Formula & Case & Functional & Mean r(B–Cl) [Å] & Mean r(Si–Cl) [Å] & Mean r(B–N) [Å] & Mean r(Si–N) [Å] & Shortest intermolecular d(Cl···B) [Å] & min. intermol. Cl-Cl dist. [Å] \\
\hline
solid CH3BCl5NSi (SMILES CN(B(Cl)Cl)[Si](Cl)(Cl)Cl) & molecular crystal in the P21/m structure, primitive cell of 2 formula units & rev-vdW-DF2 & 1.770 & 2.045 & 1.415 & 1.740 & 3.40 & 3.45 \\